Calculated properties

With RPBE-D3//r²SCAN+rVV10, we obtain for H₂O₂ adsorbate on Si(111) with a complete Si–H termination layer (coverage 0.87 per nm², reacted: split into 2 × OH (on Si), 1 O-O bond opened) (remark: not checked against measurements; other products may be lower) a reactive adsorption energy relative to the gas-phase molecule (negative = exothermic) of -3.72 eV. Calculations on H₂O₂/β-Ga₂O₃(010) (clean surface) (coverage 0.73 per nm², reacted: split into O2 (on Ga) and 2 × H (on O), 2 O-H bonds opened) with RPBE-D3//r²SCAN+rVV10 (remark: the surface is metastable, as it has a lower form; other products may be lower) yield a reactive adsorption energy relative to the gas-phase molecule (negative = exothermic) of -2.80 eV. Calculations on H₂O₂/InP(110), clean surface (coverage 0.68 per nm², reacted: split into O (on P) and OH2 (on In), 1 O-O and 1 O-H bonds opened and 1 O-H bond formed) with ωB97M-V//r²SCAN+rVV10 (remark: the same calculation in r2SCAN+rVV10 missed its lab check; other products may be lower) yield a reactive adsorption energy relative to the gas-phase molecule (negative = exothermic) of -4.01 eV. Calculations on Hf(NEt2)4 adsorbed on dried amorphous SiO2, with strained, exposed Si and 1.4 free OH per nm² (coverage 0.34 per nm², reacted: HfC16H41N4 (with H from the surface, on O)) with HSE06-D3//r²SCAN+rVV10 (remark: the same calculation in r2SCAN+rVV10 missed its lab check; one small patch, and a learned potential made the glass; the surface is metastable, as it has a lower form; other products may be lower) yield a reactive adsorption energy relative to the gas-phase molecule (negative = exothermic) of -2.54 eV. With RPBE-D3//r²SCAN+rVV10, we obtain for Zr(NMe2)4 adsorbed on Si0.5Ge0.5(100), with OH on each dimer's Si and H on its Ge, on alternate sides of the row (coverage 0.82 per nm², reacted: ZrC8H25N4 (with H from the surface, on O)) (remark: not checked against measurements; one random arrangement of the alloy; other products may be lower) a reactive adsorption energy relative to the gas-phase molecule (negative = exothermic) of -2.23 eV. Calculations on H₂O₂(ads) on clean Ir(111) (coverage 0.98 per nm², reacted: split into OH2 (on Ir) and O (on Ir), 1 O-O and 1 O-H bonds opened and 1 O-H bond formed) with vdW-DF2 (remark: the same calculation in r2SCAN+rVV10 missed its lab check; other products may be lower) yield a reactive adsorption energy relative to the gas-phase molecule (negative = exothermic) of -3.01 eV. Calculations on AsH₃(ads) on clean W(110) (coverage 0.88 per nm², reacted: split into As (on W) and 3 × H (on W), 3 As-H bonds opened) with RPBE (remark: the same calculation in r2SCAN+rVV10 missed its lab check; other products may be lower) yield a reactive adsorption energy relative to the gas-phase molecule (negative = exothermic) of -4.43 eV. With rev-vdW-DF2, we obtain for HI adsorbed on Ru(0001), with a quarter layer of O in hcp hollows (2×2) (coverage 0.99 per nm², reacted: split into I (on Ru) and H (on Ru), 1 I-H bond opened) (remark: not checked against measurements; other products may be lower) a reactive adsorption energy relative to the gas-phase molecule (negative = exothermic) of -2.18 eV. Calculations on GaMe3 adsorbed on bare rutile TiO2(110) (coverage 0.87 per nm², reacted: split into GaC2H6 (on O) and CH3 (on O), 1 Ga-C bond opened) with r²SCAN+rVV10 (remark: not checked against measurements; electrons probably enter the slab's conduction band, so it's sensitive to the cell and method; depends on the slab's thickness; other products may be lower) yield a reactive adsorption energy relative to the gas-phase molecule (negative = exothermic) of -1.44 eV. With vdW-DF2, we obtain for H₂Se/CoSi₂(111), clean surface, Si-Co-Si trilayer termination (coverage 0.91 per nm², reacted: split into SeH (on Co and Si) and H (on Co), 1 Se-H bond opened) (remark: not checked against measurements; other products may be lower) a reactive adsorption energy relative to the gas-phase molecule (negative = exothermic) of -1.15 eV. Calculations on SiMe3Cl adsorbed on bare α-Al2O3(0001) (coverage 0.73 per nm², reacted: split into SiC3H9 (on O) and Cl (on Al), 1 Si-Cl bond opened) with RPBE-D3//r²SCAN+rVV10 (remark: not checked against measurements; other products may be lower) yield a reactive adsorption energy relative to the gas-phase molecule (negative = exothermic) of -1.94 eV. With r²SCAN+rVV10, we obtain for SiH₃(NiPr₂)(ads) on clean Ta(110) (coverage 0.81 per nm², reacted: split into SiC6H14N (on Ta) and 3 × H (on Ta), 3 Si-H bonds opened) (remark: this method missed its lab check; other products may be lower) a reactive adsorption energy relative to the gas-phase molecule (negative = exothermic) of -5.67 eV. Calculations on Si₂H₆/O-terminated TiN(111), the O filling every site of the would-be next N layer (coverage 1.08 per nm², reacted: split into 2 × SiH3 (on O), 1 Si-Si bond opened) with r²SCAN+rVV10 (remark: not checked against measurements; an idealized termination; other products may be lower) yield a reactive adsorption energy relative to the gas-phase molecule (negative = exothermic) of -1.67 eV. Calculations on PH3 adsorbed on bare θ-TaN(0001), ending in Ta (coverage 1.12 per nm², reacted: split into PH (on Ta) and 2 × H (on Ta), 2 P-H bonds opened) with r²SCAN+rVV10 (remark: this method missed its lab check; the surface is metastable, as it has a lower form; other products may be lower) yield a reactive adsorption energy relative to the gas-phase molecule (negative = exothermic) of -5.81 eV. With r²SCAN+rVV10, we obtain for SiH(NMe2)3 adsorbed on bare NiSi(010), in the setting Pnma, whose b is the shortest axis (coverage 0.89 per nm², reacted: split into SiC6H18N3 (on Si) and H (on Ni), 1 Si-H bond opened) (remark: not checked against measurements; the thin slab distorts; the surface is metastable, as it has a lower form; other products may be lower) a reactive adsorption energy relative to the gas-phase molecule (negative = exothermic) of -2.07 eV. Calculations on InEt3 adsorbed on hydroxylated wurtzite ZnO(0001), with 5.6 bridging OH per nm² (coverage 0.92 per nm², reacted: split into InC4H10 (on O) and C2H5 (on Zn), 1 In-C bond opened) with rev-vdW-DF2//r²SCAN+rVV10 (remark: not checked against measurements; the slab has an unscreened polarization field; other products may be lower) yield a reactive adsorption energy relative to the gas-phase molecule (negative = exothermic) of -2.14 eV. Calculations on atomic N/RuO₂(110), clean surface (coverage 0.85 per nm², reacted: NO (with O from the surface, on Ru)) with vdW-DF2 (remark: the same calculation in r2SCAN+rVV10 missed its lab check; other products may be lower) yield a reactive adsorption energy relative to the gas-phase molecule (negative = exothermic) of -4.09 eV. Calculations on hexafluoroacetylacetone (enol) adsorbed on bare monoclinic HfO2(-111) (coverage 0.76 per nm², reacted: split into C5HO2F6 (on Hf) and H (on O), 1 O-H bond opened) with RPBE-D3//r²SCAN+rVV10 (remark: not checked against measurements; other products may be lower) yield a reactive adsorption energy relative to the gas-phase molecule (negative = exothermic) of -2.03 eV. With ωB97M-V//r²SCAN+rVV10, we obtain for acetic acid adsorbed on AlN(0001), with NH2 on three in four of the top Al atoms and NH3 on the rest (coverage 1.00 per nm², reacted: split into C2H3O2 (unbound) and H (on N), 1 O-H bond opened) (remark: not checked against measurements; the slab has an unscreened polarization field; other products may be lower) a reactive adsorption energy relative to the gas-phase molecule (negative = exothermic) of -0.76 eV. With r²SCAN+rVV10, we obtain for InMe3 adsorbed on bare β-Mo2N(001) (coverage 0.69 per nm², reacted: split into InCH3 (on Mo) and 2 × CH3 (on Mo), 2 In-C bonds opened) (remark: this method missed its lab check; the surface is metastable, as it has a lower form; other products may be lower) a reactive adsorption energy relative to the gas-phase molecule (negative = exothermic) of -2.86 eV. Calculations on atomic O adsorbed on 4H-SiC(000-1), with one H on each top C atom (coverage 1.02 per nm², reacted: OH (with H from the surface, on C)) with RPBE-D3//r²SCAN+rVV10 (remark: not checked against measurements; other products may be lower) yield a reactive adsorption energy relative to the gas-phase molecule (negative = exothermic) of -3.86 eV. Calculations on HfCp(NMe2)3 adsorbed on bare bixbyite In2O3(111) (coverage 0.56 per nm², reacted: split into HfC11H22N3 (on O) and H (on O), 1 C-H bond opened) with RPBE-D3//r²SCAN+rVV10 (remark: not checked against measurements; electrons probably enter the slab's conduction band, so it's sensitive to the cell and method; other products may be lower) yield a reactive adsorption energy relative to the gas-phase molecule (negative = exothermic) of -1.78 eV. Calculations on ZnEt2 adsorbed on Ge(100)-(2×1), with one OH and one H on each dimer, and every OH on the same side of the row (coverage 0.78 per nm², reacted: split into ZnC2H6O (with OH from the surface, on O) and C2H5 (on Ge), 1 Zn-C bond opened) with HSE06-D3//r²SCAN+rVV10 (remark: not checked against measurements; other products may be lower) yield a reactive adsorption energy relative to the gas-phase molecule (negative = exothermic) of -1.59 eV. Calculations on SnH₄(ads) on clean Cu(111) (coverage 1.14 per nm², reacted: split into SnH2 (on Cu) and 2 × H (on Cu), 2 Sn-H bonds opened) with vdW-DF2 (remark: the same calculation in r2SCAN+rVV10 missed its lab check) yield a reactive adsorption energy relative to the gas-phase molecule (negative = exothermic) of -0.57 eV.